DFT results

With PBEsol, we obtain for CaIn₂PbBr₆ (space group R3, no. 146) an elastic stiffness constant C13 of 17.15 GPa, an elastic stiffness constant C33 of 19.48 GPa, an elastic stiffness constant C44 of 7.38 GPa, a Poisson's ratio (Hill) of 0.390, an aggregate compressional wave velocity V_P of 2.448 km s⁻¹ and an aggregate shear-wave velocity V_S of 1.041 km s⁻¹.

Calculations on Ga₃AlBN₅ (space group R3m, no. 160) with PBEsol yield an elastic stiffness constant C13 of 102.0 GPa, an elastic stiffness constant C33 of 486.1 GPa, an elastic stiffness constant C44 of 92.68 GPa, a Poisson's ratio (Hill) of 0.368 and a H_V (empirical estimate) of 9.068 GPa.

Calculations on Na₂CdSnBr₆ (space group R3, no. 146) with PBEsol yield an elastic stiffness constant C13 of 20.09 GPa, an elastic stiffness constant C33 of 33.77 GPa, an elastic stiffness constant C44 of 9.82 GPa, a Poisson's ratio (Hill) of 0.354, an aggregate compressional wave velocity V_P of 2.891 km s⁻¹ and an aggregate shear-wave velocity V_S of 1.373 km s⁻¹.

With LDA, we obtain for Pb₂SrS₃ (space group P-3m1, no. 164) an elastic stiffness constant C13 of 50.97 GPa, an elastic stiffness constant C33 of 94.03 GPa, an elastic stiffness constant C44 of 52.98 GPa, a Poisson's ratio (Hill) of 0.274, an aggregate compressional wave velocity V_P of 4.114 km s⁻¹ and an aggregate shear-wave velocity V_S of 2.295 km s⁻¹.

With PBEsol, we obtain for Y₂NS (space group R3m, no. 160) an elastic stiffness constant C13 of 69.38 GPa, an elastic stiffness constant C33 of 264.2 GPa, an elastic stiffness constant C44 of 86.66 GPa, a ħω_p (directional average) of 3.370 eV, a ħω_p,ab of 3.938 eV and a c-axis Drude plasma frequency of 1.748 eV.

Calculations on In₂CdF₄ (space group I4/mmm, no. 139) with LDA yield an elastic stiffness constant C13 of 28.47 GPa, an elastic stiffness constant C33 of 64.00 GPa, an elastic stiffness constant C44 of 23.22 GPa and a Poisson's ratio (Hill) of 0.290.

Calculations on Na4BaP2 (space group R-3m) with PBEsol yield an elastic stiffness constant C13 of 14.83 GPa, an elastic stiffness constant C33 of 48.58 GPa, an elastic stiffness constant C44 of 16.81 GPa, a Poisson's ratio (Hill) of 0.245, an aggregate compressional wave velocity V_P of 4.495 km s⁻¹ and an aggregate shear-wave velocity V_S of 2.613 km s⁻¹.

With PBEsol, we obtain for GaNbO₄ (space group I-4m2, no. 119) an elastic stiffness constant C13 of 143.6 GPa, an elastic stiffness constant C33 of 187.4 GPa, an elastic stiffness constant C44 of 34.01 GPa, a Poisson's ratio (Hill) of 0.378, an aggregate compressional wave velocity V_P of 6.888 km s⁻¹ and an aggregate shear-wave velocity V_S of 3.049 km s⁻¹.

Calculations on MgZn3STe3 (space group R3m) with PBEsol yield an elastic stiffness constant C13 of 33.23 GPa, an elastic stiffness constant C33 of 95.56 GPa, an elastic stiffness constant C44 of 18.06 GPa, a Poisson's ratio (Hill) of 0.315, an aggregate compressional wave velocity V_P of 3.981 km s⁻¹ and an aggregate shear-wave velocity V_S of 2.069 km s⁻¹.

With PBEsol, we obtain for CsSbS₂ (space group R3m, no. 160) an elastic stiffness constant C13 of 27.25 GPa, an elastic stiffness constant C33 of 80.72 GPa, an elastic stiffness constant C44 of 22.54 GPa, a Poisson's ratio (Hill) of 0.275, an aggregate compressional wave velocity V_P of 3.897 km s⁻¹ and an aggregate shear-wave velocity V_S of 2.170 km s⁻¹.

With PBEsol, we obtain for Ga5Al3P8 (space group P3m1) an elastic stiffness constant C13 of 40.02 GPa, an elastic stiffness constant C33 of 182.6 GPa, an elastic stiffness constant C44 of 39.32 GPa, a Poisson's ratio (Hill) of 0.261, a H_V (empirical estimate) of 7.366 GPa and an aggregate compressional wave velocity V_P of 6.586 km s⁻¹.

Calculations on SrBe₂PAs (space group I4mm, no. 107) with r²SCAN yield an elastic stiffness constant C13 of 32.92 GPa, an elastic stiffness constant C33 of 130.2 GPa, an elastic stiffness constant C44 of 23.54 GPa, a Poisson's ratio (Hill) of 0.274, an aggregate compressional wave velocity V_P of 5.506 km s⁻¹ and an aggregate shear-wave velocity V_S of 3.071 km s⁻¹.

With PBEsol, we obtain for CuNiGaAl (space group P4mm) an elastic stiffness constant C13 of 136.4 GPa, an elastic stiffness constant C33 of 170.9 GPa, an elastic stiffness constant C44 of 90.41 GPa, a ħω_p (directional average) of 6.798 eV, a ħω_p,ab of 7.092 eV and a c-axis Drude plasma frequency of 6.167 eV.

With PBEsol, we obtain for Ti₄Pt₃NiGe₄ (space group R3m, no. 160) an elastic stiffness constant C13 of 107.9 GPa, an elastic stiffness constant C33 of 282.3 GPa, an elastic stiffness constant C44 of 62.96 GPa, a Poisson's ratio (Hill) of 0.319, an aggregate compressional wave velocity V_P of 5.218 km s⁻¹ and an aggregate shear-wave velocity V_S of 2.693 km s⁻¹.

With PBEsol, we obtain for LaScSe₂ (space group R3m, no. 160) an elastic stiffness constant C13 of 65.97 GPa, an elastic stiffness constant C33 of 134.8 GPa, an elastic stiffness constant C44 of 64.86 GPa, a ħω_p (directional average) of 2.463 eV, a ⟨ρλ⟩ (orientational average) of 32.60 10⁻¹⁶ Ω m² and a (ρλ)_ab of 29.60 10⁻¹⁶ Ω m².

Calculations on TiPtCu₂ (space group P4/mmm, no. 123) with PBEsol yield an elastic stiffness constant C13 of 159.3 GPa, an elastic stiffness constant C33 of 203.3 GPa, an elastic stiffness constant C44 of 44.47 GPa and a Poisson's ratio (Hill) of 0.407.

With HSE06, we obtain for YPtP₂ (space group I-4m2, no. 119) an elastic stiffness constant C13 of 103.0 GPa, an elastic stiffness constant C33 of 260.3 GPa, an elastic stiffness constant C44 of 96.55 GPa, a Poisson's ratio (Hill) of 0.275, an aggregate compressional wave velocity V_P of 5.418 km s⁻¹ and an aggregate shear-wave velocity V_S of 3.017 km s⁻¹.

Calculations on NaGaGeO4 (space group I-4) with PBEsol yield an elastic stiffness constant C13 of 38.89 GPa, an elastic stiffness constant C33 of 47.82 GPa, an elastic stiffness constant C44 of 32.07 GPa, a Poisson's ratio (Hill) of 0.291, an aggregate compressional wave velocity V_P of 4.548 km s⁻¹ and an aggregate shear-wave velocity V_S of 2.467 km s⁻¹.

Calculations on BeAg₂SnSe₄ (space group I-4, no. 82) with PBEsol yield an elastic stiffness constant C13 of 51.29 GPa, an elastic stiffness constant C33 of 70.74 GPa, an elastic stiffness constant C44 of 23.40 GPa, a Poisson's ratio (Hill) of 0.359, an aggregate compressional wave velocity V_P of 3.843 km s⁻¹ and an aggregate shear-wave velocity V_S of 1.804 km s⁻¹.

With PBEsol, we obtain for Al₂CO (space group P-4m2, no. 115) an elastic stiffness constant C13 of 123.5 GPa, an elastic stiffness constant C33 of 161.6 GPa, an elastic stiffness constant C44 of 133.0 GPa, a Poisson's ratio (Hill) of 0.253, an aggregate compressional wave velocity V_P of 9.549 km s⁻¹ and an aggregate shear-wave velocity V_S of 5.488 km s⁻¹.

With PBEsol, we obtain for Ba₂Ca₂O₂SeTe (space group P3m1, no. 156) an elastic stiffness constant C13 of 35.55 GPa, an elastic stiffness constant C33 of 61.06 GPa, an elastic stiffness constant C44 of 23.52 GPa, a Poisson's ratio (Hill) of 0.329, an aggregate compressional wave velocity V_P of 3.907 km s⁻¹ and an aggregate shear-wave velocity V_S of 1.973 km s⁻¹.

With PBEsol, we obtain for InCrO₂ (space group R-3m, no. 166) an elastic stiffness constant C13 of 64.68 GPa, an elastic stiffness constant C33 of 251.8 GPa, an elastic stiffness constant C44 of 35.34 GPa, a largest local magnetic moment (spin contribution) of 2.468 μB, a Poisson's ratio (Hill) of 0.312 and an aggregate compressional wave velocity V_P of 5.693 km s⁻¹.

With HSE06, we obtain for Mo₂Al (space group P-3m1, no. 164) an elastic stiffness constant C13 of 117.0 GPa, an elastic stiffness constant C33 of 405.1 GPa, an elastic stiffness constant C44 of 88.26 GPa, a Poisson's ratio (Hill) of 0.301, an aggregate compressional wave velocity V_P of 6.730 km s⁻¹ and an aggregate shear-wave velocity V_S of 3.590 km s⁻¹.

With PBEsol, we obtain for TiRh2Ni (space group P4/mmm) an elastic stiffness constant C13 of 191.5 GPa, an elastic stiffness constant C33 of 345.1 GPa, an elastic stiffness constant C44 of 160.1 GPa, a Poisson's ratio (Hill) of 0.277, an aggregate compressional wave velocity V_P of 6.435 km s⁻¹ and an aggregate shear-wave velocity V_S of 3.575 km s⁻¹.